Computed values

[HSE12s] HfNbPtS6 (P3m1), -4.5% biaxial strain parallel to (0001): calculated Eg = 0.00 eV
[B1WC] C14H18Br2At2N2 (P-1), +1.5% strain along the [100] axis, no transverse cell relaxation: calculated Eg = 3.47 eV
[HSE06] Zr3CrAl2C2 (P3m1), lattice parameters set to Ta3CrAl2C2 values: calculated Eg = 0.00 eV
[HSE06] CdMnS2 (Cm), -0.5% biaxial strain parallel to (100): calculated Eg = 2.72 eV; vs measured: unstrained Mn0.5Cd0.5S (alloy): optical gap = 2.24 eV (powder, direct-gap plot, (αhν)^2, diffuse reflectance Tauc plot)
[r2SCAN-L] CuBi2S3F (P21/m), +1% uniaxial deformation along [010] (remark: doubtful: the gap is so narrow that the bands may be crossed or inverted): calculated Eg = 0.13 eV
[HSE06] Ni5PtSi3 (Amm2): calculated Eg = 0.00 eV
[GLLB-SC] chalcopyrite cadmium silicon diphosphide, -2.4% strain along the [110] axis, no transverse cell relaxation: calculated Eg = 2.30 eV; vs measured: unstrained CdSiP2 (I-42d): band gap = 2.2 eV
[rev-vdW-DF2] WPt4Ir3 (I4/mmm): calculated Eg = 0.00 eV